Relaxed structures from a DFT study of interstitial H in amorphous In-Ge oxide (In:Ge = 5:1)

They can include metastable forms and reference structures, such as a clean host or a free molecule. Learned potentials proposed many of the starting structures, and made any amorphous part.

A periodic cell (Ge10In50O95), relaxed in r2SCAN:
155
Lattice="12.7731 0 0 0 12.7731 0 0 0 12.7731" pbc="T T T"
In 4.13 2.018 0.007
O 7.836 6.533 0.061
O 1.749 6.636 0.126
O 4.734 6.77 0.23
In 6.142 5.093 0.287
O 5.979 1.046 0.397
O 0.52 4.028 0.38
O 4.135 4.172 0.391
In 9.349 4.949 0.529
O 3.129 9.357 0.499
O 10.287 3.094 0.697
O 11.018 6.252 0.732
O 12.14 1.037 0.751
O 6.077 8.965 0.789
O 0.829 11.246 0.752
O 7.59 3.673 0.955
Ge 4.429 8.293 0.972
In 9.087 11.161 1.053
In 8.712 1.898 1.442
In 0.264 5.903 1.351
O 9.346 9.012 1.462
In 2.798 11.258 1.627
In 12.086 2.989 1.724
In 7.787 7.651 1.913
In 0.164 9.635 1.915
O 9.699 0.182 1.967
O 7.29 11.4 2.072
O 1.847 0.489 2.231
O 4.239 2.075 2.189
In 6.023 0.32 2.349
O 11.273 10.744 2.409
O 5.753 5.224 2.504
O 8.626 5.82 2.468
O 0.578 7.681 2.515
In 3.839 4.45 2.584
O 3.936 7.971 2.654
O 4.413 11.742 2.744
In 11.589 0.022 2.857
O 12.235 4.83 3.035
Ge 2.789 1.636 3.131
O 2.304 5.857 3.101
In 7.44 4.095 3.159
O 7.294 1.884 3.284
O 2.162 3.278 3.296
Ge 2.183 7.681 3.3
O 1.851 9.757 3.256
O 12.115 1.9 3.442
O 9.573 3.514 3.435
O 6.781 8.48 3.506
In 10.285 5.514 3.722
In 10.437 9.5 3.869
In 7.151 10.505 3.949
O 10.294 7.517 4.083
In 5.017 7.862 4.487
O 6.315 12.378 4.541
In 0.962 4.561 4.638
O 9.084 10.777 4.648
O 3.455 1.172 4.682
In 4.244 11.959 4.81
O 12.663 12.035 4.769
In 10.691 2.614 4.931
O 10.262 0.537 4.982
O 2.85 7.796 4.964
O 7.597 4.729 5.143
O 4.78 4.225 5.151
O 12.048 9.221 5.166
O 4.849 9.819 5.211
In 1.03 10.226 5.32
In 7.504 1.218 5.388
O 0.593 6.528 5.437
O 12.377 3.408 5.785
O 10.34 5.488 5.869
O 6.08 6.826 5.934
O 2.628 11.334 5.852
Ge 6.081 5.032 5.961
In 11.293 7.406 6.023
Ge 11.517 12.588 5.966
O 7.189 9.847 6.237
In 3.956 2.576 6.287
O 2.201 3.848 6.34
O 8.973 2.603 6.364
Ge 1.885 7.161 6.508
O 5.806 1.621 6.645
Ge 5.539 10.035 6.818
In 8.989 10.831 6.807
O 9.553 8.638 6.871
O 1.293 8.747 7.032
In 0.787 2.385 7.137
In 8.857 4.729 7.086
In 7.6 7.863 7.145
O 10.969 11.382 7.107
O 8.101 0.039 7.161
O 5.072 11.654 7.22
O 11.962 0.986 7.267
O 3.328 6.553 7.287
O 2.618 1.295 7.424
O 6.672 4.585 7.563
In 2.894 12.007 7.794
O 5.681 8.709 7.943
O 0.899 5.955 7.951
O 0.905 11.528 8.143
In 9.188 1.651 8.247
O 11.351 7.263 8.187
In 6.226 0.363 8.284
In 2.62 4.847 8.297
O 4.181 3.433 8.387
O 8.365 6.48 8.467
O 9.961 3.669 8.643
O 8.751 10.277 8.877
In 11.923 12.275 8.94
In 10.217 8.815 9.015
In 1.096 9.615 8.952
O 3.254 10.123 8.985
O 1.196 2.891 9.111
Ge 12.6 6.548 9.151
O 7.345 2.126 9.287
In 5.988 3.759 9.405
O 3.892 0.088 9.511
In 3.102 2.021 9.633
O 10.084 0.374 9.651
In 4.592 8.593 9.681
O 11.729 10.205 9.676
O 0.482 7.858 10.076
O 6.866 12.323 10.084
Ge 10.59 4.145 10.201
O 12.044 5.228 10.194
O 2.466 4.649 10.41
In 8.79 11.56 10.475
In 7.951 6.547 10.59
O 3.253 7.495 10.679
O 6.563 8.182 10.67
O 5.037 2.357 10.849
O 9.652 7.888 10.81
O 11.481 2.798 10.876
O 6.285 5.173 10.88
In 3.401 11.357 10.886
O 12.63 0.016 10.985
O 1.532 10.279 11.005
In 0.749 3.586 11.105
O 9.323 4.876 11.126
O 5.014 10.127 11.211
In 6.852 1.25 11.293
O 2.217 2.052 11.693
In 12.303 10.787 11.693
In 10.793 1.006 11.843
In 1.651 8.357 11.825
In 3.321 5.72 11.868
Ge 6.491 9.474 11.866
O 7.898 10.436 12.063
O 10.323 11.495 12.076
O 8.711 1.038 12.19
O 3.22 12.498 12.637
In 1.194 0.496 12.736
In 10.43 8.033 12.68
O 12.34 8.916 12.74

A periodic cell (Ge10HIn50O95, charge +1), relaxed in r2SCAN:
156
Lattice="12.7731 0 0 0 12.7731 0 0 0 12.7731" pbc="T T T"
O 1.775 6.564 0.043
O 7.605 3.482 0.094
O 4.207 4.133 0.202
In 6.243 5.072 0.18
O 7.875 6.521 0.161
O 5.885 1.048 0.443
O 0.462 4.097 0.355
In 9.373 4.754 0.416
O 4.697 6.67 0.415
O 2.939 9.314 0.573
O 10.888 6.32 0.681
O 0.681 11.37 0.725
O 12.547 1.276 0.769
O 5.749 9.144 0.815
O 10.331 2.937 1.016
Ge 4.252 8.221 1.042
In 9.142 11.082 0.969
In 0.126 5.995 1.154
O 10.244 0.038 1.462
O 9.332 8.984 1.57
In 2.772 11.31 1.617
In 0.404 9.452 1.824
In 12.4 3.018 1.957
O 3.784 2.268 2.074
In 8.102 7.409 2.201
O 7.607 11.537 2.24
In 6.202 0.276 2.311
In 3.984 4.384 2.311
O 11.471 10.532 2.297
O 5.963 4.893 2.359
O 8.732 5.423 2.409
O 1.728 0.239 2.53
O 0.837 7.528 2.537
In 12.279 12.543 2.451
In 9.592 1.629 2.619
O 4.46 11.879 2.63
O 3.821 7.781 2.716
O 12.249 4.918 3.034
Ge 2.565 1.606 3.184
O 1.781 10.153 3.194
O 7.513 1.79 3.346
O 1.423 2.91 3.3
In 7.51 3.944 3.347
O 2.524 5.426 3.283
O 11.612 1.631 3.38
O 6.829 8.49 3.446
Ge 2.174 7.141 3.615
In 10.438 9.452 3.682
O 9.609 3.436 3.821
In 10.349 5.465 3.788
O 9.816 7.494 3.976
In 7.27 10.501 4.01
In 5.056 7.985 4.414
O 6.303 12.38 4.532
O 3.516 1.284 4.623
O 12.45 11.927 4.625
In 0.994 4.477 4.671
O 9.203 10.698 4.735
In 4.171 11.993 4.682
O 3.001 7.882 5.035
O 12.018 8.998 5.001
O 9.847 0.564 5.078
O 4.89 4.206 5.113
O 1.017 6.558 5.11
O 7.641 4.928 5.178
O 4.857 9.936 5.15
In 0.963 10.22 5.156
In 10.692 2.542 5.361
In 7.5 1.1 5.532
O 2.531 11.416 5.772
Ge 11.269 12.501 5.756
O 12.39 3.476 5.861
O 10.369 5.575 5.928
O 6 6.899 5.938
Ge 6.081 5.111 5.972
In 10.945 7.573 6.07
O 7.173 9.908 6.214
In 4.006 2.623 6.276
O 2.225 3.817 6.311
O 8.843 2.662 6.497
Ge 1.96 7.251 6.529
O 5.812 1.677 6.735
Ge 5.526 10.149 6.766
O 11.852 1.004 6.928
O 1.249 8.829 6.93
In 8.92 10.878 6.936
O 9.408 8.701 6.999
O 10.958 11.324 7.015
In 0.797 2.296 7.104
In 8.823 4.802 7.145
In 7.48 7.88 7.19
O 5.046 11.733 7.23
O 7.955 0.022 7.334
O 2.647 1.314 7.392
O 3.308 6.644 7.46
O 6.638 4.631 7.57
O 0.802 6.016 7.663
In 2.891 12.022 7.716
O 5.654 8.818 7.901
In 2.515 4.855 8.243
O 11.31 7.387 8.18
In 9.08 1.701 8.348
O 0.934 11.729 8.329
In 6.067 0.49 8.444
O 4.148 3.5 8.367
O 8.314 6.513 8.483
O 10.026 3.695 8.591
In 1.05 9.691 8.88
O 3.202 10.14 8.925
In 11.82 12.275 8.861
O 1.171 2.946 9.044
Ge 12.613 6.598 8.99
O 8.696 10.364 9.009
In 10.146 8.88 9.118
O 10.04 0.298 9.45
O 7.345 2.202 9.444
In 5.943 3.824 9.416
O 3.914 0.11 9.465
In 3.109 2.055 9.555
In 4.613 8.661 9.636
O 11.776 10.184 9.585
O 0.667 7.822 9.893
O 12.099 5.27 10.048
Ge 10.634 4.214 10.136
O 2.369 4.807 10.341
O 6.753 12.481 10.258
In 7.916 6.604 10.645
In 8.8 11.67 10.611
H 6.144 11.793 10.595
O 5.051 2.37 10.808
O 6.153 5.354 10.783
O 3.419 7.623 10.825
O 9.633 7.828 10.806
O 6.506 8.239 10.77
In 3.331 11.354 10.807
O 11.448 2.904 10.975
O 9.358 4.93 11.048
O 1.498 10.298 10.994
O 5.113 10.365 11.012
In 0.747 3.673 11.091
O 12.293 12.769 11.08
O 2.2 2.081 11.535
In 7.117 1.755 11.654
In 1.652 8.306 11.747
In 12.268 10.706 11.684
In 3.428 5.742 11.781
O 8.857 0.603 11.916
Ge 6.356 9.525 11.967
O 10.241 10.551 12.015
O 7.673 10.604 12.167
In 1.167 0.427 12.344
In 10.772 1.304 12.309
O 3.157 12.516 12.579
In 4.085 1.973 12.678
In 10.38 8.211 12.655
O 12.475 8.748 12.716

A periodic cell (Ge10HIn50O95, charge +1), relaxed in HSE06:
156
Lattice="12.7731 0 0 0 12.7731 0 0 0 12.7731" pbc="T T T"
O 1.737 6.572 0.019
O 7.61 3.501 0.064
O 4.208 4.147 0.174
In 6.245 5.078 0.165
O 7.873 6.516 0.175
O 0.455 4.095 0.36
In 9.366 4.767 0.418
O 4.677 6.668 0.416
O 5.884 1.08 0.469
O 2.935 9.306 0.591
O 10.898 6.321 0.678
O 0.673 11.373 0.728
O 12.53 1.274 0.765
O 5.737 9.143 0.796
O 10.325 2.945 1.006
Ge 4.251 8.221 1.046
In 9.134 11.066 0.963
In 0.123 5.987 1.163
O 10.217 0.031 1.453
O 9.348 8.982 1.538
In 2.758 11.321 1.618
In 0.417 9.446 1.823
O 3.706 2.299 2.04
In 12.39 3.015 1.954
In 8.141 7.422 2.213
O 7.602 11.511 2.241
In 6.213 0.25 2.304
In 3.983 4.388 2.269
O 5.963 4.829 2.338
O 11.496 10.521 2.327
O 8.735 5.43 2.421
In 12.264 12.537 2.45
O 1.711 0.241 2.529
O 0.867 7.522 2.534
In 9.588 1.643 2.585
O 4.444 11.904 2.624
O 3.843 7.766 2.718
O 12.236 4.912 3.036
Ge 2.541 1.61 3.18
O 1.776 10.159 3.191
O 7.532 1.782 3.347
O 1.374 2.883 3.33
In 7.518 3.942 3.349
O 2.53 5.401 3.258
O 11.584 1.616 3.352
O 6.84 8.491 3.441
Ge 2.195 7.109 3.61
In 10.465 9.465 3.714
O 9.614 3.439 3.815
In 10.348 5.469 3.797
O 9.836 7.507 3.944
In 7.278 10.494 4.02
In 5.071 7.992 4.416
O 6.305 12.374 4.524
O 3.516 1.291 4.599
O 12.461 11.916 4.639
In 0.982 4.459 4.678
O 9.197 10.677 4.744
In 4.173 11.998 4.672
O 3.022 7.853 5.021
O 12.02 8.991 5.039
O 9.889 0.551 5.128
O 1.056 6.528 5.099
O 4.864 4.218 5.163
O 7.618 4.887 5.187
O 4.871 9.936 5.155
In 0.977 10.216 5.152
In 10.681 2.522 5.339
In 7.488 1.101 5.534
O 2.552 11.407 5.771
Ge 11.308 12.497 5.79
O 12.371 3.448 5.855
O 10.33 5.607 5.926
O 6.028 6.897 5.926
Ge 6.074 5.111 5.99
In 10.912 7.59 6.092
O 7.174 9.916 6.236
In 3.994 2.615 6.279
O 2.206 3.8 6.319
O 8.853 2.652 6.501
Ge 1.977 7.237 6.518
O 5.797 1.66 6.724
Ge 5.527 10.15 6.77
O 1.293 8.821 6.922
In 8.923 10.886 6.943
O 11.914 0.968 6.961
O 9.389 8.703 7.023
O 10.957 11.317 7.026
In 0.796 2.3 7.115
In 8.813 4.794 7.149
In 7.467 7.884 7.213
O 7.949 0.026 7.32
O 5.042 11.72 7.256
O 2.643 1.308 7.385
O 3.309 6.603 7.44
O 6.638 4.63 7.579
O 0.811 6.031 7.663
In 2.885 12.022 7.714
O 5.638 8.817 7.901
In 2.508 4.844 8.246
O 11.32 7.417 8.186
O 0.939 11.705 8.33
In 6.074 0.485 8.431
In 9.068 1.702 8.353
O 4.14 3.491 8.385
O 8.299 6.511 8.481
O 9.991 3.7 8.615
In 1.064 9.684 8.878
O 3.203 10.141 8.941
In 11.829 12.262 8.864
O 1.186 2.948 9.045
Ge 12.618 6.61 8.98
O 8.726 10.389 9.015
In 10.155 8.902 9.132
O 10.05 0.299 9.42
O 7.327 2.194 9.431
In 5.938 3.821 9.418
O 3.885 0.109 9.469
In 3.104 2.047 9.553
O 11.792 10.183 9.595
In 4.619 8.678 9.651
O 0.676 7.825 9.886
O 12.099 5.273 10.014
Ge 10.639 4.226 10.136
O 6.752 12.471 10.234
O 2.354 4.823 10.343
In 7.924 6.611 10.646
In 8.807 11.694 10.611
H 6.15 11.784 10.571
O 5.061 2.364 10.82
O 6.191 5.345 10.774
O 3.423 7.635 10.83
O 9.622 7.857 10.812
O 6.509 8.251 10.775
In 3.325 11.356 10.807
O 11.458 2.921 10.974
O 1.499 10.298 10.999
O 5.108 10.373 11.017
O 12.303 -0.001 11.081
In 0.754 3.676 11.093
O 9.395 4.966 11.062
O 2.199 2.078 11.533
In 7.108 1.774 11.659
In 1.651 8.317 11.742
In 12.27 10.716 11.685
In 3.398 5.758 11.786
O 8.861 0.651 11.87
Ge 6.356 9.539 11.965
O 10.243 10.594 12.009
O 7.667 10.62 12.161
In 10.772 1.314 12.3
In 1.159 0.434 12.353
In 10.398 8.2 12.649
O 3.135 12.51 12.575
In 4.083 1.983 12.672
O 12.472 8.769 12.718

A periodic cell (Ge10In50O95), relaxed in HSE06:
155
Lattice="12.7731 0 0 0 12.7731 0 0 0 12.7731" pbc="T T T"
O 7.803 6.516 0.079
O 1.733 6.638 0.133
O 4.146 4.137 0.345
In 6.142 5.067 0.297
O 4.701 6.736 0.291
O 5.976 1.044 0.402
O 0.509 4.055 0.366
O 3.106 9.37 0.518
In 9.339 4.976 0.554
O 12.144 1.078 0.692
O 11.008 6.285 0.74
O 0.76 11.297 0.677
O 10.295 3.157 0.758
O 6.034 8.96 0.778
O 7.615 3.677 0.983
Ge 4.391 8.287 0.964
In 9.098 11.151 1.033
In 0.228 5.927 1.328
In 8.766 1.907 1.442
O 9.311 9.016 1.374
In 12.107 3.008 1.715
In 2.747 11.327 1.67
O 9.743 0.165 1.925
In 7.787 7.677 1.892
In 0.234 9.652 1.892
O 7.331 11.397 2.091
O 1.783 0.494 2.235
O 4.164 2.083 2.159
In 6.074 0.302 2.342
O 11.299 10.701 2.401
In 3.868 4.292 2.539
O 5.74 5.123 2.498
O 8.624 5.867 2.497
O 0.76 7.715 2.527
O 3.918 7.953 2.662
O 4.411 11.837 2.732
In 11.681 12.77 2.717
O 12.248 4.857 3.027
Ge 2.757 1.593 3.143
O 2.364 5.676 3.091
In 7.463 4.099 3.173
O 1.758 10.163 3.216
O 7.332 1.86 3.283
O 2.118 3.211 3.325
Ge 2.279 7.4 3.318
O 12.026 1.877 3.396
O 9.569 3.576 3.479
O 6.78 8.514 3.484
In 10.292 5.555 3.734
O 10.461 7.558 4.038
In 10.541 9.558 3.955
In 7.208 10.513 3.96
In 5.045 7.91 4.492
O 6.34 12.351 4.56
O 3.478 1.162 4.674
In 0.948 4.489 4.652
O 9.112 10.753 4.688
O 12.556 12.064 4.739
In 4.261 11.956 4.796
In 10.663 2.608 4.916
O 2.879 7.762 4.933
O 10.136 0.59 5.071
O 4.774 4.207 5.206
O 7.574 4.734 5.157
O 12.098 9.251 5.269
O 4.821 9.824 5.258
In 1.045 10.319 5.259
In 7.542 1.2 5.395
O 0.652 6.488 5.396
O 12.359 3.356 5.776
O 10.309 5.547 5.874
O 6.083 6.834 5.92
O 2.645 11.375 5.862
Ge 6.067 5.039 5.979
In 11.317 7.417 6.032
Ge 11.438 12.616 5.951
O 7.179 9.842 6.245
In 3.962 2.552 6.301
O 2.183 3.795 6.347
O 8.954 2.634 6.399
Ge 1.894 7.137 6.508
O 5.82 1.604 6.64
Ge 5.541 10.041 6.844
In 8.972 10.816 6.837
O 9.536 8.625 6.882
O 1.356 8.73 7.013
In 0.783 2.35 7.142
In 8.846 4.738 7.089
O 10.934 11.399 7.096
O 8.113 0.039 7.178
In 7.587 7.856 7.16
O 11.978 0.958 7.258
O 3.32 6.491 7.27
O 5.085 11.644 7.284
O 2.624 1.278 7.435
O 6.658 4.613 7.581
In 2.891 11.988 7.814
O 0.892 5.953 7.923
O 5.684 8.708 7.956
O 0.905 11.497 8.143
O 11.38 7.292 8.183
In 6.269 0.368 8.27
In 9.178 1.675 8.262
In 2.59 4.811 8.291
O 4.168 3.421 8.413
O 8.354 6.49 8.482
O 9.935 3.691 8.671
In 1.112 9.59 8.924
O 8.751 10.261 8.89
In 11.912 12.234 8.908
In 10.207 8.798 9.018
O 3.252 10.097 8.993
O 1.209 2.909 9.098
Ge 12.615 6.546 9.136
O 7.341 2.135 9.291
In 5.979 3.754 9.409
O 3.789 0.053 9.561
O 10.078 0.368 9.63
In 3.09 1.995 9.62
In 4.6 8.603 9.694
O 11.723 10.18 9.668
O 0.527 7.838 10.055
O 6.881 12.351 10.078
Ge 10.584 4.167 10.215
O 12.037 5.239 10.169
O 2.406 4.72 10.408
In 8.781 11.552 10.462
In 7.94 6.547 10.606
O 3.305 7.511 10.743
O 6.561 8.191 10.698
O 5.04 2.318 10.837
O 9.643 7.892 10.815
O 12.608 0.004 10.94
O 11.475 2.823 10.888
O 6.306 5.145 10.891
In 3.367 11.326 10.918
O 1.52 10.255 10.99
In 0.746 3.601 11.096
O 9.345 4.913 11.154
O 5.012 10.144 11.202
In 6.863 1.253 11.303
O 2.206 2.061 11.669
In 12.298 10.774 11.671
In 10.794 0.989 11.783
In 1.662 8.349 11.817
In 3.307 5.713 11.888
Ge 6.473 9.49 11.877
O 10.31 11.487 12.043
O 7.852 10.487 12.063
O 8.733 1.104 12.182
O 3.191 12.506 12.648
In 1.174 0.496 12.662
In 10.446 8.052 12.665
In 4.123 1.977 12.75
O 12.359 8.906 12.752

A periodic cell (Ge10In50O95), relaxed in r2SCAN:
155
Lattice="12.7731 0 0 0 12.7731 0 0 0 12.7731" pbc="T T T"
O 7.592 3.443 0.022
O 1.751 6.56 0.008
In 6.197 4.992 0.088
O 7.801 6.485 0.073
O 4.156 4.114 0.178
O 0.423 4.106 0.321
O 4.669 6.654 0.328
O 5.865 1.086 0.441
In 9.331 4.753 0.386
O 10.851 6.332 0.64
O 2.984 9.291 0.577
O 0.683 11.361 0.714
O 12.523 1.272 0.751
O 5.877 8.978 0.819
In 9.103 11.119 0.907
O 10.3 2.934 0.985
Ge 4.284 8.187 1.029
In 0.087 6.013 1.108
O 10.244 0.017 1.508
O 9.277 8.978 1.579
In 2.766 11.306 1.603
In 0.402 9.449 1.823
In 12.366 3.031 1.925
In 7.882 7.465 1.99
O 3.768 2.262 2.058
O 7.57 11.547 2.2
In 6.179 0.303 2.297
In 3.966 4.374 2.29
O 5.941 4.896 2.288
O 11.482 10.522 2.303
O 8.68 5.528 2.37
O 1.712 0.235 2.524
O 0.841 7.519 2.511
In 12.257 12.553 2.453
In 9.566 1.634 2.603
O 4.456 11.868 2.618
O 3.848 7.724 2.695
O 12.221 4.936 2.998
Ge 2.544 1.611 3.167
O 1.787 10.153 3.185
O 7.488 1.818 3.334
O 1.404 2.917 3.267
In 7.498 3.985 3.296
O 2.515 5.416 3.28
O 11.589 1.667 3.361
O 6.813 8.495 3.451
Ge 2.162 7.13 3.598
In 10.309 5.515 3.742
In 10.417 9.453 3.666
O 9.583 3.481 3.755
In 7.258 10.517 3.978
O 9.903 7.515 4.088
In 5.034 8.003 4.415
O 6.287 12.396 4.513
O 3.508 1.294 4.601
In 0.967 4.48 4.642
O 12.439 11.98 4.622
O 9.184 10.717 4.707
In 4.157 12.002 4.671
O 9.828 0.602 5.045
O 2.975 7.899 5.004
O 12.012 9.051 5.018
O 4.881 4.194 5.075
O 7.619 4.948 5.134
O 0.999 6.561 5.095
O 4.82 9.947 5.148
In 0.94 10.25 5.145
In 10.649 2.597 5.324
In 7.464 1.119 5.531
Ge 11.242 12.543 5.745
O 12.378 3.468 5.824
O 2.507 11.44 5.755
Ge 6.063 5.118 5.933
O 10.363 5.535 5.906
O 5.975 6.905 5.923
In 10.935 7.569 6.052
O 7.145 9.917 6.185
In 3.994 2.624 6.267
O 2.202 3.828 6.287
O 8.813 2.679 6.468
Ge 1.939 7.266 6.51
O 5.791 1.664 6.772
Ge 5.503 10.161 6.76
O 11.805 1.033 6.933
O 1.25 8.841 6.93
In 8.903 10.878 6.902
O 9.392 8.71 6.989
O 10.93 11.356 6.996
In 0.769 2.294 7.079
In 8.805 4.81 7.119
In 7.463 7.894 7.169
O 5.025 11.747 7.214
O 7.964 0.03 7.304
O 2.62 1.325 7.353
O 3.3 6.643 7.409
O 6.616 4.638 7.526
O 0.791 6.044 7.668
In 2.859 12.038 7.703
O 5.636 8.826 7.887
In 2.498 4.87 8.21
O 11.276 7.381 8.167
In 9.067 1.717 8.329
O 4.123 3.52 8.323
O 0.891 11.734 8.292
O 8.293 6.509 8.444
In 6.07 0.456 8.487
O 10.049 3.707 8.541
In 1.048 9.709 8.879
O 3.202 10.154 8.903
In 11.776 12.278 8.86
O 1.117 2.907 9.027
Ge 12.584 6.614 8.991
O 8.674 10.367 8.973
In 10.127 8.893 9.115
O 3.84 0.133 9.44
O 7.412 2.344 9.45
In 5.926 3.825 9.373
O 10.008 0.327 9.472
In 3.08 2.091 9.541
In 4.574 8.62 9.615
O 11.762 10.192 9.572
O 0.6 7.852 9.905
O 12.087 5.265 10.033
Ge 10.612 4.212 10.104
O 2.361 4.722 10.305
O 6.733 12.613 10.289
In 8.616 11.713 10.537
In 7.899 6.594 10.592
O 6.105 5.368 10.725
O 3.317 7.517 10.673
O 6.522 8.243 10.68
O 4.99 2.389 10.76
O 9.624 7.814 10.788
In 3.384 11.39 10.788
O 11.406 2.894 10.954
O 9.343 4.937 11.014
O 1.514 10.317 10.986
In 0.705 3.643 11.064
O 12.271 12.753 11.076
O 4.898 10.116 11.175
O 2.159 2.068 11.528
In 7.084 1.638 11.564
In 3.376 5.71 11.74
In 1.677 8.321 11.731
In 12.261 10.687 11.671
Ge 6.344 9.483 11.927
O 8.852 0.496 12.012
O 10.25 10.467 12.041
O 7.66 10.553 12.127
In 1.15 0.407 12.334
In 10.748 1.28 12.285
In 4.061 1.957 12.646
In 10.368 8.252 12.641
O 3.152 12.526 12.578
O 12.497 8.729 12.717

A periodic cell (Ge10HIn50O95, charge -1), relaxed in r2SCAN:
156
Lattice="12.7731 0 0 0 12.7731 0 0 0 12.7731" pbc="T T T"
In 4.121 2.029 0.007
O 4.678 6.838 -0.001
O 7.874 6.619 0.117
O 4.13 4.224 0.311
In 6.136 5.159 0.288
O 5.997 1.108 0.423
O 0.467 4.009 0.382
In 9.341 4.997 0.572
O 3.082 9.363 0.555
O 0.78 11.296 0.681
O 12.108 1.065 0.781
O 10.255 3.141 0.754
O 11.021 6.306 0.804
O 6.062 8.934 0.8
Ge 4.404 8.283 0.91
O 7.578 3.726 1
In 9.062 11.181 1.063
In 0.28 5.893 1.289
In 8.659 1.939 1.423
O 9.32 9.038 1.531
In 2.779 11.317 1.648
In 12.056 3.012 1.767
In 0.146 9.753 1.94
O 9.635 0.228 1.967
In 7.748 7.678 1.991
O 7.278 11.387 2.104
O 1.841 0.537 2.206
O 4.195 2.168 2.179
O 0.727 7.762 2.333
In 6.046 0.324 2.365
O 11.197 10.807 2.366
In 3.836 4.401 2.51
O 5.723 5.261 2.469
O 8.611 5.85 2.515
O 3.949 7.886 2.603
O 4.409 11.826 2.769
In 11.518 0.075 2.874
O 12.25 4.883 3.042
Ge 2.769 1.657 3.141
O 2.294 5.773 3.063
In 7.428 4.13 3.175
Ge 2.231 7.533 3.19
O 1.782 10.117 3.178
O 7.268 1.914 3.306
O 2.123 3.282 3.329
O 12.088 1.935 3.492
O 9.572 3.554 3.495
O 6.689 8.521 3.546
In 10.294 5.544 3.744
In 10.396 9.523 3.816
In 7.138 10.517 4.004
O 10.177 7.552 4.121
In 4.921 7.913 4.567
O 6.32 12.388 4.573
O 3.475 1.212 4.674
In 0.945 4.532 4.691
O 9.075 10.783 4.682
O 12.596 12.059 4.747
O 2.692 7.993 4.815
In 4.243 11.995 4.846
O 10.211 0.571 5.007
In 10.675 2.647 4.996
O 12.085 9.205 5.002
O 4.774 4.279 5.154
O 7.585 4.756 5.154
In 1.042 10.281 5.226
O 4.782 9.837 5.324
In 7.493 1.246 5.411
O 0.533 6.53 5.394
O 12.361 3.435 5.865
O 10.342 5.525 5.895
O 6.107 6.881 5.923
O 2.592 11.416 5.863
Ge 6.072 5.09 5.962
In 11.258 7.473 6.009
Ge 11.489 12.619 5.974
In 3.931 2.631 6.294
O 7.159 9.891 6.288
O 8.948 2.638 6.402
O 2.197 3.921 6.415
Ge 1.806 7.232 6.425
O 5.779 1.65 6.626
In 8.973 10.876 6.843
O 3.395 6.702 6.898
O 9.566 8.675 6.905
Ge 5.511 10.053 6.918
O 1.227 8.811 6.98
In 8.837 4.769 7.094
O 10.966 11.405 7.121
O 8.066 0.073 7.199
O 11.97 1.014 7.245
In 7.591 7.912 7.2
In 0.801 2.468 7.251
O 5.055 11.691 7.258
O 2.637 1.335 7.419
O 6.647 4.658 7.572
In 2.885 12.043 7.814
O 1.117 6.089 7.942
O 5.708 8.731 8.032
O 11.449 7.317 8.169
O 0.922 11.572 8.208
In 6.166 0.439 8.31
In 9.116 1.692 8.297
In 3.006 5.198 8.323
O 4.164 3.44 8.383
O 8.408 6.513 8.475
O 9.889 3.708 8.681
In 1.11 9.638 8.95
O 8.745 10.287 8.901
In 10.254 8.849 9.019
O 3.278 10.022 8.985
In 11.949 12.373 8.952
Ge 12.7 6.557 9.103
O 7.259 2.204 9.277
O 0.98 2.394 9.304
In 5.906 3.929 9.44
O 3.873 0.093 9.537
In 3.049 2.05 9.638
O 10.057 0.398 9.654
O 4.34 6.166 9.723
In 4.546 8.296 9.717
O 11.748 10.234 9.669
O 12.109 5.182 10.041
O 0.602 7.83 10.072
O 6.836 12.388 10.11
Ge 10.599 4.202 10.193
O 2.256 4.553 10.287
In 8.743 11.589 10.483
In 8.026 6.566 10.61
O 6.601 8.13 10.681
O 4.979 2.415 10.849
O 9.687 7.96 10.828
O 11.391 2.838 10.928
H 3.12 7.997 10.916
In 3.429 11.29 10.87
O 12.57 0.056 11.014
O 6.651 4.982 11.018
O 1.506 10.302 11.005
In 0.676 3.487 11.113
O 9.485 5.05 11.188
O 4.968 9.976 11.227
In 6.824 1.355 11.278
In 3.336 5.654 11.621
In 12.269 10.823 11.683
O 2.221 2.065 11.782
In 10.759 1.02 11.866
In 1.553 8.42 11.939
Ge 6.489 9.424 11.859
O 7.862 10.437 12.072
O 10.274 11.517 12.081
O 8.682 1.107 12.174
O 3.23 12.464 12.623
In 1.178 0.508 12.74
O 1.763 6.554 12.739
In 10.383 8.059 12.73
O 12.305 8.951 12.769
